Simulation summary

Crystal  Symmetry  Case  Theory  Remark  Result
Sc$_4$C$_2$SbP  Amm2  -  DFT (PBEsol)  -  electronic density of states near the Fermi level (within about 0.4 eV) 0.274 states/eV per atom
Ga$_2$BP$_3$(11$\bar{2}$0)  P3m1  t$_{film}$ = 5.4 Å  r²SCAN+D3(BJ)-ATM  -  specific surface energy 1.0 J/m^2
Sc$_2$Ga$_2$GeO$_8$  C2/m  neutral Sc interstitial, 26 atoms per supercell  r²SCAN+D3(BJ)-ATM  -  net magnetic moment of the simulation cell (spin only) 1 Bohr magnetons; max. atomic spin moment m$_s$ 0.179 Bohr magnetons
BaTiAs2O8  P-3  Cl substituting for O (4-fold site), 1 in 24  MN15-L  -  net magnetic moment of the simulation cell (spin only) 1 Bohr magnetons; max. atomic spin moment m$_s$ 0.306 Bohr magnetons
V$_4$MnAl(110)  P4/mmm  t$_{film}$ = 4.2 Å  PBEsol+DMFT  -  largest paramagnetic-state d-shell local moment at long times 0.565 Bohr magnetons; max. d-shell μ$_{inst}$ 2.078 Bohr magnetons; mass enhancement m*/m 1.490
Fe$_4$Pt$_4$Ni$_5$  P$\bar{1}$  -  DFT (r2SCAN)  -  length of lattice vector a 3.716 Å; unit-cell parameter b 6.919 Å; c 6.919 Å
Mg$_3$WN$_4$  Pmn2$_1$  Ta at the W position, on 1 of 4 sublattice sites  hybrid DFT (HSE06)  -  calculated maximum gap around the Fermi energy 4.030 eV; calculated E$_{LUMO}$ − E$_{HOMO}$ 0.456 eV; net magnetic moment of the simulation cell (spin only) 1 Bohr magnetons; max. atomic spin moment m$_s$ 0.234 Bohr magnetons
Mg$_3$CdZn$_2$S$_6$  Cm  neutral Cd-on-Zn antisite defect (site 2 of 2), supercell size: 36 atoms, reference: pure elements  DFT (r2SCAN)  -  defect formation energy 0.3 eV
MoCo2Ni  Fmmm  -  DFT (PBEsol)  -  bulk elastic modulus 280 GPa
Ni$_2$AuIn$_4$(10$\bar{1}$1)  R$\bar{3}$m  t$_{film}$ = 3.6 Å  hybrid DFT (HSE06)  doubtful: it includes the strain energy of another functional's geometry  specific surface energy 0.8 J/m^2
BaPdTe(110)  I4$_1$md  t$_{film}$ = 11.4 Å  r²SCAN+SOC  doubtful: it includes the strain energy of another functional's geometry  specific surface energy 0.5 J/m^2
FeCo$_4$Ge  -  (100)-oriented slab, thickness: approx. 15 Å, indexing: ordered cell, substitution: Pt for outermost Co  DFT (r2SCAN)  -  magnetization M 1.3 μB per atom
HfTi$_6$Sn$_4$(10$\bar{1}$1)  R$\bar{3}$m  t$_{film}$ = 9.5 Å  hybrid DFT (HSE06)  doubtful: it includes the strain energy of another functional's geometry  specific surface energy 1.7 J/m^2
Sc$_6$Zn$_2$Cd$_3$Si  Amm2  -  DFT-LDA  -  calculated electronic band gap 0.0 eV
NdFe₄Al₈  I4/mmm, No. 139  -  mBEEF  -  electronic density of states near the Fermi level (within about 0.4 eV) 0.560 states/eV per atom; spin polarization near E$_F$ -13.29 %; max. atomic spin moment m$_s$ 2.745 Bohr magnetons
Fe$_3$Sn(111)  Pm$\bar{3}$m  t$_{film}$ = 4.3 Å  TM  -  work function Φ 4.5 eV
K$_2$PbSSe(010)  P2$_1$/m  t$_{film}$ = 6.5 Å  HISS  -  calculated electronic band gap 3.0 eV
CrPd$_4$  I4/m  -  hybrid DFT (HSE06)  not the ground state  cell volume per atom 15 Å^3/atom
Sr3Au2Sn  P4/mmm  (110) surface, 5.4 Å film  DFT (r2SCAN)  -  work function Φ 2.4 eV
RbScTl$_2$Cl$_6$  R3  Zn at the Tl position (site 1 of 2), doped with 25% zinc  DD-r²SCANH  -  calculated E$_{LUMO}$ − E$_{HOMO}$ 2.422 eV; net magnetic moment of the simulation cell (spin only) 1 Bohr magnetons; max. atomic spin moment m$_s$ 0.356 Bohr magnetons
Mg$_3$RhGa$_2$  Immm  -  DFT (PBEsol)  -  electronic density of states near the Fermi level (within about 0.2 eV) 0.465 states/eV per atom; Voigt–Reuss–Hill shear modulus 25.29 GPa; E$_{VRH}$ 67.84 GPa; isotropic Poisson ratio (VRH) 0.341; polycrystalline P-wave velocity 4.619 km/s; shear sound speed (polycrystalline) 2.268 km/s
Ta$_5$MoC$_5$  P1  -  hybrid DFT (HSE06)  doubtful: it includes the strain energy of another functional's geometry  energy relative to the composition-weighted average of Mo$_6$C$_5$ and Ta$_6$C$_5$ in their C2/m forms -12.30 meV per atom
GaB$_4$P$_5$  Imm2  Al at the B position (site 1 of 2), on 1 of 12 sublattice sites  hybrid DFT (HSE06)  -  ΔE$_{sub}$ 0.4 eV
Pb3PdO4  I4/mmm  -  DFT (r2SCAN)  -  calculated density 10.24 g/cm^3; mean nearest-neighbour (NN) spacing 2.250 Å; length of lattice vector a 6.201 Å; c 6.682 Å; mean interatomic distance between lead and its 4 nearest neighbouring atoms 2.629 Å
CsAsH(010)  C2/m  t$_{film}$ = 5.6 Å  DFT (PBEsol)  -  CBM depth below vacuum 1.0 eV
Zr$_2$Ta$_2$AlC$_3$  P3m1  Ge at the C position (site 4 of 6), on 1 of 24 sublattice sites  r²SCAN+SOC  -  electronic density of states near the Fermi level (within about 0.4 eV) 0.325 states/eV per atom
SrCuO$_6$I(11$\bar{2}$0)  P312  t$_{film}$ = 7.7 Å  DFT (PBEsol)  -  max. atomic spin moment m$_s$ 0.569 Bohr magnetons
TmAu2  I4/mmm  (001) surface, 9.0 Å film  TASK  -  magnetization M 0.5 μB per atom
TaMn4Al3  P4/mmm  (110) surface, 8.5 Å film  DFT (PBEsol)  -  specific surface energy 2.2 J/m^2
tetragonal tungstia  P4/ncc  Pd at the W position, on 1 of 8 sublattice sites  r²SCAN+rVV10  -  net magnetic moment of the simulation cell (spin only) 2 Bohr magnetons; max. atomic spin moment m$_s$ 0.875 Bohr magnetons
VFeSb  P6$_3$/mmc  -  DFT (r2SCAN)  -  cell volume per atom 15 Å^3/atom
CaBiSbO$_6$  P312  -  DFT (PBEsol)  -  directional harmonic mean hole mass ⟨1/m$_h$*⟩⁻¹ 3.431 mₑ; energy relative to the composition-weighted average of CaBi$_2$O$_6$ and CaSb$_2$O$_6$ in their P$\bar{3}$1m forms 4.241 meV per atom